{"compound": "hexagonal Ti6FeIn2", "space_group": "P-62m", "system": "tungsten substituting for titanium (13-fold site), 1 in 18", "method": "WC", "electronic density of states near the Fermi level (within about 0.4 eV) [states/eV per atom]": 1.177}